Crystal & Symmetry & System & Theory & Result \\
\hline
TiMg2O4 & Imma, orthorhombic & at 4 GPa & hybrid DFT (HSE06) & maximum distance from Mg to its first-shell neighbors 2.114 Å; volumetric strain -2.455 % \\
MgSr5Ba3 & Imm2, orthorhombic & - & DFT (r2SCAN) & maximum distance from Mg to its first-shell neighbors 3.948 Å \\
Ta2Mg2O7 & C2/m, monoclinic & -1% uniaxial strain along [100] & DFT (r2SCAN) & maximum distance from Mg to its first-shell neighbors 2.256 Å; mean ε_trans 0.480 % \\
Mg6Te5Se & C2/m, monoclinic & -2.4% uniaxial strain along [010] & hybrid DFT (HSE06) & maximum distance from Mg to its first-shell neighbors 3.056 Å; mean ε_trans 0.559 % \\
Mg3HfTi2Ag6 & Cmmm & +2% uniaxial strain along [100] & DFT (r2SCAN) & maximum distance from Mg to its first-shell neighbors 3.121 Å; mean ε_trans -0.684 % \\
Mg3Sn4GeO8 & Pm & at 3 GPa & rev-vdW-DF2 & maximum distance from Mg to its first-shell neighbors 2.163 Å; volumetric strain -6.065 % \\